- Cs₂Bi₂Ga₂O₇ (space group No. 164): r2SCAN + SOC magnitude of the valence-band spin splitting 0.00 meV, valence-band spin-splitting strength αv 0.00 eV Å, SOC-induced conduction-band spin splitting 0.00 meV, k-linear conduction-band spin-splitting coefficient 0.00 eV Å
- Ag₂CdSnBr₆ (space group No. 146): r2SCAN + SOC magnitude of the valence-band spin splitting 11 meV, valence-band spin-splitting strength αv 0.16 eV Å, SOC-induced conduction-band spin splitting 0.00 meV, k-linear conduction-band spin-splitting coefficient 0.08 eV Å
- BiPdO₃ (space group No. 11): r2SCAN + SOC magnitude of the valence-band spin splitting 0.00 meV, valence-band spin-splitting strength αv 0.00 eV Å, SOC-induced conduction-band spin splitting 0.00 meV, k-linear conduction-band spin-splitting coefficient 0.00 eV Å
- C₈H₅N₅ (space group No. 2): r2SCAN + SOC magnitude of the valence-band spin splitting 0.00 meV, valence-band spin-splitting strength αv 0.00 eV Å, SOC-induced conduction-band spin splitting 0.00 meV, k-linear conduction-band spin-splitting coefficient 0.00 eV Å
- AgPSe₂ (space group No. 19): r2SCAN + SOC magnitude of the valence-band spin splitting 5 meV, SOC-induced conduction-band spin splitting 5 meV, k-linear conduction-band spin-splitting coefficient 0.09 eV Å
- C16H17NO (space group P21): r2SCAN + SOC magnitude of the valence-band spin splitting 0.00 meV, SOC-induced conduction-band spin splitting 0.00 meV
- Ba3Al3N5 (space group P-1): r2SCAN + SOC magnitude of the valence-band spin splitting 0.00 meV, valence-band spin-splitting strength αv 0.00 eV Å, SOC-induced conduction-band spin splitting 0.00 meV, k-linear conduction-band spin-splitting coefficient 0.00 eV Å
- BaCaCdP₂ (space group No. 36): r2SCAN + SOC magnitude of the valence-band spin splitting 20 meV, valence-band spin-splitting strength αv 0.56 eV Å, SOC-induced conduction-band spin splitting 0.00 meV
- Ca4O3F2 (space group C2/m): r2SCAN + SOC magnitude of the valence-band spin splitting 0.00 meV, valence-band spin-splitting strength αv 0.00 eV Å, SOC-induced conduction-band spin splitting 0.00 meV, k-linear conduction-band spin-splitting coefficient 0.00 eV Å
- Rb₃PdF₅ (space group No. 127): r2SCAN + SOC magnitude of the valence-band spin splitting 0.00 meV, valence-band spin-splitting strength αv 0.00 eV Å, SOC-induced conduction-band spin splitting 0.00 meV, k-linear conduction-band spin-splitting coefficient 0.00 eV Å
- BiInSnO₆ (space group No. 102): r2SCAN + SOC magnitude of the valence-band spin splitting 0.00 meV, SOC-induced conduction-band spin splitting 0.00 meV
- Bi₃InMo₂O₁₂ (space group No. 15): r2SCAN + SOC magnitude of the valence-band spin splitting 0.00 meV, valence-band spin-splitting strength αv 0.00 eV Å, SOC-induced conduction-band spin splitting 0.00 meV, k-linear conduction-band spin-splitting coefficient 0.00 eV Å
- C₁₀H₁₈O₆ (space group No. 14): r2SCAN + SOC magnitude of the valence-band spin splitting 0.00 meV, valence-band spin-splitting strength αv 0.00 eV Å, SOC-induced conduction-band spin splitting 0.00 meV, k-linear conduction-band spin-splitting coefficient 0.00 eV Å
- Au2(Se6)(AsF6)2 (space group P-1): r2SCAN + SOC magnitude of the valence-band spin splitting 0.00 meV, valence-band spin-splitting strength αv 0.00 eV Å, SOC-induced conduction-band spin splitting 0.00 meV, k-linear conduction-band spin-splitting coefficient 0.00 eV Å
- K3La2YO6 (space group C2/m): r2SCAN + SOC magnitude of the valence-band spin splitting 0.00 meV, valence-band spin-splitting strength αv 0.00 eV Å, SOC-induced conduction-band spin splitting 0.00 meV, k-linear conduction-band spin-splitting coefficient 0.00 eV Å
- RbZn₂(BO₃)Cl₂ (space group No. 155): r2SCAN + SOC magnitude of the valence-band spin splitting 0.00 meV, SOC-induced conduction-band spin splitting 0.00 meV
- Cs₂CuScBr₆ (space group No. 225): r2SCAN + SOC magnitude of the valence-band spin splitting 0.00 meV, valence-band spin-splitting strength αv 0.00 eV Å, SOC-induced conduction-band spin splitting 0.00 meV, k-linear conduction-band spin-splitting coefficient 0.00 eV Å
- K₂S₂O₈ (space group No. 2): r2SCAN + SOC magnitude of the valence-band spin splitting 0.00 meV, valence-band spin-splitting strength αv 0.00 eV Å, SOC-induced conduction-band spin splitting 0.00 meV, k-linear conduction-band spin-splitting coefficient 0.00 eV Å
- Ba₂Zr₃S₈ (space group No. 12): r2SCAN + SOC magnitude of the valence-band spin splitting 0.00 meV, valence-band spin-splitting strength αv 0.00 eV Å, SOC-induced conduction-band spin splitting 0.00 meV, k-linear conduction-band spin-splitting coefficient 0.00 eV Å
- CsSrBr₂Cl (space group No. 123): r2SCAN + SOC magnitude of the valence-band spin splitting 0.00 meV, valence-band spin-splitting strength αv 0.00 eV Å, SOC-induced conduction-band spin splitting 0.00 meV, k-linear conduction-band spin-splitting coefficient 0.00 eV Å
- RaSn(BO₃)₂ (space group No. 148): r2SCAN + SOC magnitude of the valence-band spin splitting 0.00 meV, valence-band spin-splitting strength αv 0.00 eV Å, SOC-induced conduction-band spin splitting 0.00 meV, k-linear conduction-band spin-splitting coefficient 0.00 eV Å
- C4H3BrN2 (space group P21/c): r2SCAN + SOC magnitude of the valence-band spin splitting 0.00 meV, valence-band spin-splitting strength αv 0.00 eV Å, SOC-induced conduction-band spin splitting 0.00 meV, k-linear conduction-band spin-splitting coefficient 0.00 eV Å
- BaPO₃F (space group No. 14): r2SCAN + SOC magnitude of the valence-band spin splitting 0.00 meV, valence-band spin-splitting strength αv 0.00 eV Å, SOC-induced conduction-band spin splitting 0.00 meV, k-linear conduction-band spin-splitting coefficient 0.00 eV Å
- RbRhF₄ (space group No. 140): r2SCAN + SOC magnitude of the valence-band spin splitting 0.00 meV, valence-band spin-splitting strength αv 0.00 eV Å, SOC-induced conduction-band spin splitting 0.00 meV, k-linear conduction-band spin-splitting coefficient 0.00 eV Å
- RbP₅ (space group No. 26): r2SCAN + SOC magnitude of the valence-band spin splitting 0.00 meV, SOC-induced conduction-band spin splitting 0.00 meV
- La₂NSeF (space group No. 12): r2SCAN + SOC magnitude of the valence-band spin splitting 0.00 meV, valence-band spin-splitting strength αv 0.00 eV Å, SOC-induced conduction-band spin splitting 0.00 meV, k-linear conduction-band spin-splitting coefficient 0.00 eV Å
- Rb₃Ga₂F₉ (space group No. 194): r2SCAN + SOC magnitude of the valence-band spin splitting 0.00 meV, valence-band spin-splitting strength αv 0.00 eV Å, SOC-induced conduction-band spin splitting 0.00 meV, k-linear conduction-band spin-splitting coefficient 0.00 eV Å
- C₁₄H₁₇BF₂N₄ (space group No. 2): r2SCAN + SOC magnitude of the valence-band spin splitting 0.00 meV, valence-band spin-splitting strength αv 0.00 eV Å, SOC-induced conduction-band spin splitting 0.00 meV, k-linear conduction-band spin-splitting coefficient 0.00 eV Å
- Li₄PoO₄ (space group No. 63): r2SCAN + SOC magnitude of the valence-band spin splitting 0.00 meV, valence-band spin-splitting strength αv 0.00 eV Å, SOC-induced conduction-band spin splitting 0.00 meV, k-linear conduction-band spin-splitting coefficient 0.00 eV Å
- Al₂GeS₄ (space group No. 12): r2SCAN + SOC magnitude of the valence-band spin splitting 0.00 meV, valence-band spin-splitting strength αv 0.00 eV Å, SOC-induced conduction-band spin splitting 0.00 meV, k-linear conduction-band spin-splitting coefficient 0.00 eV Å
- C30H22Cl2N2O4Pt (space group P-1): r2SCAN + SOC magnitude of the valence-band spin splitting 0.00 meV, valence-band spin-splitting strength αv 0.00 eV Å, SOC-induced conduction-band spin splitting 0.00 meV, k-linear conduction-band spin-splitting coefficient 0.00 eV Å
- CsK₂Tl₃F₆ (space group No. 12): r2SCAN + SOC magnitude of the valence-band spin splitting 0.00 meV, valence-band spin-splitting strength αv 0.00 eV Å, SOC-induced conduction-band spin splitting 0.00 meV, k-linear conduction-band spin-splitting coefficient 0.00 eV Å